Computed values

Q: What does DFT-PBEsol give for a neutral H interstitial in RuCoCu2Al6 [P3m1] (30-atom cell)?
A: The density of electronic states g(E) within roughly 0.4 eV on either side of the Fermi level is 0.333 states/eV per atom.

Q: What does rMS-RPBEl give for OsSi [Pm-3m]?
A: The density of electronic states g(E) within roughly 0.4 eV on either side of the Fermi level is 0.143 states/eV per atom.

Task: estimate the r2SCAN+D3(BJ) result for Br4I4LaSc3 [Cm].
Answer: density of electronic states g(E) within roughly 0.4 eV on either side of the Fermi level 0.743 states/eV per atom

Q: What does SCAN+rVV10 give for a titanium-for-vanadium substitution (Ti_V) in ordered VCl1.5Br1.5 [P-62m] (16.7% Ti substitution)?
A: The density of electronic states g(E) within roughly 0.4 eV on either side of the Fermi level is 0.424 states/eV per atom, the spin polarization near the Fermi level is 99.47 %, the M_tot per cell is 11 Bohr magnetons and the maximum spin magnetic moment on a single atom is 2.129 Bohr magnetons.

Q: What does optB88-vdW give for a vanadium-for-hafnium substitution (site 1 of 2) in Hf2Se8TaTi [P2/m] (1 of 4 replaced)?
A: The density of electronic states g(E) within roughly 0.4 eV on either side of the Fermi level is 0.470 states/eV per atom, the spin polarization near the Fermi level is 27.63 %, the M_tot per cell is 1.535 Bohr magnetons and the maximum spin magnetic moment on a single atom is 1.424 Bohr magnetons.

Task: estimate the r2SCAN+SOC result for a neutral nitrogen vacancy (V_N) in AlNTaTi [P-6m2] (periodic cell with 32 atoms).
Answer: density of electronic states g(E) within roughly 0.4 eV on either side of the Fermi level 0.415 states/eV per atom

Q: What does vdW-DF2 give for NbNi [P4/nmm]?
A: The density of electronic states g(E) within roughly 0.4 eV on either side of the Fermi level is 0.831 states/eV per atom.

Q: What does DFT-PBEsol give for a neutral silicon vacancy (V_Si) (14-fold site) in GeSi3TiZr [C222_1] (periodic cell with 36 atoms)?
A: The density of electronic states g(E) within roughly 0.4 eV on either side of the Fermi level is 0.454 states/eV per atom.

Task: estimate the DFT (r2SCAN) result for a neutral platinum vacancy (V_Pt) (site 2 of 4) in BiHf2Pt9 [P4/mmm] (periodic cell with 24 atoms).
Answer: density of electronic states g(E) within roughly 0.4 eV on either side of the Fermi level 0.415 states/eV per atom

Task: estimate the mBEEF result for a gallium-for-cobalt substitution (Ga_Co) in CoMn7 [Fm-3m] (1 of 4 replaced) (remark: doubtful).
Answer: density of electronic states g(E) within roughly 0.4 eV on either side of the Fermi level 0.633 states/eV per atom, spin polarization near the Fermi level -27.64 %, M_tot per cell 9.024 Bohr magnetons and maximum spin magnetic moment on a single atom 2.630 Bohr magnetons

Task: estimate the DFT (r2SCAN) result for a carbon-for-boron substitution (C_B) in B2Ir5Mg2Ti [P4/mbm] (1 of 8 replaced).
Answer: density of electronic states g(E) within roughly 0.4 eV on either side of the Fermi level 0.186 states/eV per atom

Q: What does hybrid DFT (HSE06) give for a lead-for-indium substitution (Pb_In) (site 1 of 2) in Au12CuIn3 [P4/mmm] (1 of 6 replaced)?
A: The density of electronic states g(E) within roughly 0.4 eV on either side of the Fermi level is 0.274 states/eV per atom.

Q: What does MVS give for a tungsten-for-scandium substitution (W_Sc) (site 2 of 2) in BiC2Sc4Zn [P-6m2] (1 of 16 replaced)?
A: The density of electronic states g(E) within roughly 0.4 eV on either side of the Fermi level is 0.487 states/eV per atom.

Q: What does r2SCAN+SOC give for IrPt5Pd4Si5 [C2] (far pair)?
A: The density of electronic states g(E) within roughly 0.4 eV on either side of the Fermi level is 0.306 states/eV per atom.

Q: What does DFT (r2SCAN) give for a neutral tellurium vacancy (V_Te) in SbTeU [P4/nmm] (periodic cell with 24 atoms)?
A: The density of electronic states g(E) within roughly 0.4 eV on either side of the Fermi level is 0.855 states/eV per atom, the spin polarization near the Fermi level is 74.26 %, the M_tot per cell is 22.93 Bohr magnetons and the maximum spin magnetic moment on a single atom is 2.714 Bohr magnetons.

Task: estimate the optB88-vdW result for InPdPtSc [F-43m].
Answer: density of electronic states g(E) within roughly 0.4 eV on either side of the Fermi level 0.503 states/eV per atom